Simulation summary

## FeCaO2Cl(100) surface (space group C2/m, no. 12), t_film = 18.7 Å
r2SCAN results
remark: not the ground state
mean distance to the nearest neighbour: 2.141 Å
distance between the film's outermost nuclei: 18.62 Å
shortest distance between two atoms: 1.732 Å

## Hf2MgC(11-20) surface (space group R3m, no. 160), t_film = 8.1 Å
r2SCAN results
mean distance to the nearest neighbour: 2.389 Å
distance between the film's outermost nuclei: 6.517 Å
shortest distance between two atoms: 2.096 Å

## Sc3Zr (space group P4/mmm), (110) surface, 9.0 Å film
r2SCAN results
mean distance to the nearest neighbour: 3.059 Å
distance between the film's outermost nuclei: 6.731 Å
shortest distance between two atoms: 2.997 Å

## LaPd2Sn2 (space group C2/m), (010) surface, 6.8 Å film
r2SCAN results
mean distance to the nearest neighbour: 2.747 Å
distance between the film's outermost nuclei: 6.038 Å
shortest distance between two atoms: 2.601 Å

## Cu2MoTi3(110) surface (space group P4/mmm, no. 123), t_film = 4.4 Å
r2SCAN results
mean distance to the nearest neighbour: 2.487 Å
distance between the film's outermost nuclei: 2.258 Å
shortest distance between two atoms: 2.451 Å

## ZnNi3Sc2(10-10) surface (space group P6_3/mmc, no. 194), t_film = 4.3 Å
r2SCAN results
mean distance to the nearest neighbour: 2.435 Å
distance between the film's outermost nuclei: 3.127 Å
shortest distance between two atoms: 2.288 Å

## ZrNiGe (space group P63mc), (10-10) surface, 3.5 Å film
r2SCAN results
mean distance to the nearest neighbour: 2.455 Å
distance between the film's outermost nuclei: 2.228 Å
shortest distance between two atoms: 2.347 Å

## Cu2PtFe(100) surface (space group I-4m2, no. 119), t_film = 7.4 Å
r2SCAN results
mean distance to the nearest neighbour: 2.560 Å
distance between the film's outermost nuclei: 5.658 Å
shortest distance between two atoms: 2.536 Å